PBEsol (partly with r2SCAN force constants) + T-matrix and Boltzmann transport predicts that a tungsten-for-silicon substitution in 4H-CSi in P6_3mc (4H structure, k site of the Si sublattice, defect charge +2, 1e20 defects per cm³, phonon-carrier scattering excluded, isotropic average) (remark: the same calculation in r2SCAN missed its lab check on dopants that give free carriers; the defect's scattering is probably a little low; from a small supercell, whose images affect the defect strongly) has a lattice thermal conductivity at 200 K of 161 W/(m K), a lattice thermal conductivity at 400 K of 95.4 W/(m K) and a lattice thermal conductivity at 600 K of 70.6 W/(m K).